DFT results

Measurements on Be3N2 (P63/mmc) find a formation enthalpy of -571.1 kJ/mol (hexagonal, 298.15 K). We ran r2SCAN+rVV10 on Be3N2 in P63/mmc and found that its E_f is -1.23 eV/atom.

When LaGeNbSe₅ in P2₁, monoclinic is calculated with r2SCAN+rVV10, the E_f is -1.09 eV/atom.

When AlSbO₃S in P2₁/c, monoclinic is calculated with r2SCAN+rVV10, the E_f is -1.89 eV/atom.

We ran r2SCAN meta-GGA on Ni₅Fe₆TiO₁₆ in P2/m, monoclinic and found that its E_f is -1.71 eV/atom.

We ran r2SCAN meta-GGA on PtAl₄Ge₅ in P4̄m2, tetragonal and found that its E_f is -0.20 eV/atom.

We ran r2SCAN meta-GGA on Ca₂PtHgAs₂ in Pmmn, orthorhombic and found that its E_f is -0.95 eV/atom.

When Co₂O(AsO₄) in C2/c, monoclinic is calculated with r2SCAN+U, the E_f is -1.33 eV/atom.

When CsFeSiO₄ in Pmc2₁, orthorhombic is calculated with HSE06 hybrid DFT, the E_f is -2.31 eV/atom.

When TiAsO₃ in P2₁/c, monoclinic is calculated with r2SCAN+U+rVV10, the E_f is -2.35 eV/atom.

We ran r2SCAN meta-GGA on BaLa₂MoO₆ in P2₁, monoclinic and found that its E_f is -3.05 eV/atom.

When La2W2O9 (P-1) is measured, the formation enthalpy is -3707 kJ/mol, or -2.955 eV/atom. We ran r2SCAN+rVV10 on La₂W₂O₉ in P1̄, triclinic and found that its E_f is -3.08 eV/atom.

We ran r2SCAN meta-GGA on W4Ge3 in P4/nmm and found that its E_f is 0.12 eV/atom.

When Hf₃Au₄In₅ in P4̄3m, cubic is calculated with r2SCAN meta-GGA, the E_f is -0.40 eV/atom.

When Zr₂GeN₄ in P2₁/m, monoclinic is calculated with r2SCAN meta-GGA, the E_f is -1.25 eV/atom.

When CrS (C2/c) is measured, the formation enthalpy is -155.6 kJ/mol (monoclinic, 298 K). We ran HSE06 hybrid DFT on CrS in C2/c, monoclinic and found that its E_f is -1.03 eV/atom.

We ran r2SCAN meta-GGA on Sc₂Rh₃Ga₉ in C2/c, monoclinic and found that its E_f is -0.70 eV/atom.

When ScHS in P6̄m2, hexagonal is calculated with r2SCAN+rVV10, the E_f is -1.61 eV/atom.

We ran r2SCAN meta-GGA on Sr2Zn2TiN4 in C2/m and found that its E_f is -0.79 eV/atom.

When TiNb₂MoAs₄ in Pm, monoclinic is calculated with r2SCAN meta-GGA, the E_f is -0.69 eV/atom.

We ran r2SCAN+rVV10 on LaBiPtO₅ in Cc, monoclinic (spin-unpolarized) and found that its E_f is -1.84 eV/atom.

We ran r2SCAN meta-GGA on LuWN₃ in Pnma, orthorhombic and found that its E_f is -1.13 eV/atom.

We ran r2SCAN meta-GGA on Ca₂CuIn in Pmmn, orthorhombic and found that its E_f is -0.33 eV/atom.

We ran r2SCAN meta-GGA on MnNb₂N₃ in Cmcm, orthorhombic and found that its E_f is -1.07 eV/atom.

We ran r2SCAN meta-GGA on Si₃BN₅ in P3, trigonal and found that its E_f is -1.24 eV/atom.

When CoInP in P2₁/m, monoclinic (spin-unpolarized) is calculated with r2SCAN+rVV10, the E_f is -0.28 eV/atom.

We ran r2SCAN meta-GGA on Li₂MgMn₂O₆ in C222₁, orthorhombic and found that its E_f is -2.29 eV/atom.

We ran r2SCAN meta-GGA on Mg3B18C2 in R-3m and found that its E_f is -0.05 eV/atom.

When ZnNiSb₂O₅ in P1̄, triclinic is calculated with r2SCAN+U+rVV10, the E_f is -1.42 eV/atom.

When Ni₁₁S₂₄ in P2/m, monoclinic is calculated with r2SCAN meta-GGA, the E_f is -0.38 eV/atom.

We ran r2SCAN+rVV10 on CuNiFeS4 in C2/m and found that its E_f is -0.41 eV/atom.

When Nb₅N₄ in Cm, monoclinic is calculated with r2SCAN meta-GGA, the E_f is -1.09 eV/atom.

We ran r2SCAN meta-GGA on Sr₁₁Ru₁₀O₃₃ in P1̄, triclinic and found that its E_f is -2.05 eV/atom.